According to DFT-HSE06, the H_i–N_O center in monoclinic O2Zr (in its lowest form at each charge) (remark: not checked against measurements) has a relaxation volume at charge +2, Fermi level at the top of the valence band of 3.5 Å³, a defect relaxation volume in charge state +2 at EF = E_CBM of 2.3 Å³, a sensitivity of the defect formation energy to biaxial tensile strain in the (001) plane, charge state +2, electron chemical potential at the VBM of -8 meV/% and a formation energy strain slope, uniaxial tension ∥ [100], q = +2, EF − E_VBM = 0 of 26 meV/%.

At the optB88-vdW//rev-vdW-DF2 level, CH3CHCH2N(CH3)CH3 adsorbed on Ni/Si-terminated NiSi(111) (remark: the same calculation in rev-vdW-DF2 missed its lab check) shows a formation energy referenced to gas-phase CH4, NH3 and H2 of 2.40 eV.

At the r²SCAN+rVV10 on rev-vdW-DF2 geometries level, one gallium atom on an unsupported 1H-phase TaS2 monolayer with one sulfur vacancy on the upper side (remark: this method missed its lab check; noisy, as this method makes the sheet falsely magnetic; a site away from the opening is lower) shows a depth of the deepest binding site below the free-atom energy (positive if bound) of 2.80 eV and an energy at the most stable site relative to an adatom on the pristine sheet of 0.27 eV.

According to harmonic transition-state theory on r²SCAN+rVV10//rev-vdW-DF2, bond cleavage in adsorbed C2H5 yielding CH3CH* + H* on the Mo/Si termination of tetragonal MoSi2(110) (remark: the same calculation in rev-vdW-DF2 missed its lab check on barriers) has a log₁₀ of the forward rate constant kf (s⁻¹) at 200 °C of 8.2, a log₁₀ of the forward rate constant kf (s⁻¹) at 300 °C of 9.1, a log₁₀ of the forward rate constant kf (s⁻¹) at 400 °C of 9.7 and a log10 kb (s⁻¹ per site, unit coverages) at 300 °C of 6.2.

According to r²SCAN ΔSCF on r²SCAN+rVV10 geometries, a Cl atom (in Cl3Zr; bonded to Zr; one of 3 alike) of reacted ZrCl4 (split into Cl3Zr (on O) and Cl (on Si)) on amorphous SiO2 with 4.1 Si-CH3 per nm² (coverage 0.69 per nm²) (remark: not checked against measurements; one small patch, and a learned potential made the glass; other products may be lower) has a Cl 2p3/2 CLS vs. Zr-bonded Cl in gas-phase ZrCl4 of -1.47 eV, an initial-state component of the Cl 2p3/2 binding energy shift with respect to Cl bound to Zr in gaseous ZrCl4 of -0.83 eV and a final-state effect on the Cl 2p3/2 core-electron binding energy shift from Cl bonded to Zr in gaseous ZrCl4 of -0.64 eV.

According to LAK on r²SCAN geometries, an O atom (bonded to 2 Ga and 1 Zn; to 1 Ga and 2 Zn without the defect; 2.53 Å from the defect) at interstitial H (charge -1; as H on metal; nearest metals Zn at 1.6 Å, In at 2.2 Å, Ga at 2.2 Å, Ga at 3.3 Å and Zn at 3.6 Å) in amorphous multicomponent oxide with In, Ga and Zn cations in a mole ratio of 1:2:1 (remark: such values missed their lab check; a learned potential made the glass; usually not the lowest form at this charge; includes a lasting rearrangement of the glass) has an oxygen-17 quadrupolar coupling C_Q of 4.87 MHz.

According to RPBE//r²SCAN+rVV10, the removal of one surface atom as Cu(g) on initially clean Cu(110) after adsorption of 22.3 H atoms per nm² (0.72 nm² cell) (remark: not checked against measurements; an upper bound) has an energy required for removal at the least strongly held site found, any ligands being taken from the surface of 3.17 eV.

At the TASK level, an O vacancy near the interface of SiO2 on the (0001) and (000-1) faces of 4H-SiC (4.3 Å into the amorphous SiO2 from interface 2, the C face, (000-1), of 4H-SiC against SiO2, at a site bonded to 2 Si) (remark: one site in one model; shallow levels aren't counted) shows a stable charge state across the 4H-SiC band gap of 0.00 e.